When carbon at an interstitial site (C_i) in monoclinic zirconia (charge +1, spin 1/2, about C1 symmetry, nucleus: Zr with 7 O at 2.07 to 2.37 Å and 1 C at 2.34 Å, 2.34 Å from the atom with the most spin) is calculated with HSE06 (remark: this charge is never the stable one; the isotropic part lacks core polarization), the axial hyperfine parameter b of ⁹¹Zr (defined by A∥ = a + 2b) is -0.62 MHz. When the hydrogen–hydrogen complex (H_i–H_i) in HZO (Pc) (polar orthorhombic phase, Hf and Zr in alternate (001) planes, charge -1, spin 1/2, about C1 symmetry, nucleus: Zr with 7 O at 2.06 to 2.33 Å and 1 H at 2.22 Å, 3.71 Å from the atom with the most spin) is calculated with DD-PBE0 on HSE06 geometries (remark: hardly checked against measurements for such a metal; this charge is never the stable one; the orbital term is left out, and may be large; the isotropic part lacks core polarization), the axial hyperfine parameter b of ⁹¹Zr (defined by A∥ = a + 2b) is -6.29 MHz.